First-principles data

* Mg replacing Si at a (011) twin boundary in NiSi (MnP-type), 3.01 solute atoms per nm²: DFT (r2SCAN) (remark: the solute's site lies off the boundary plane) d_min(Mg-Ni) 2.44 Å, d_min(Mg-Si) 2.72 Å, Q_Bader of solute Mg 1.59 e, change in grain boundary normal expansion with respect to the clean boundary 0.11 Å